First-principles data

Q: What does PET-OMat-S (machine-learned potential) give for a Te_Se center (3-fold site) in Sb₈Se₃ in C2/m (1 out of 9) (remark: doubtful: it includes the strain energy of another functional's geometry)?
A: The substitutional energy is 0.11 eV.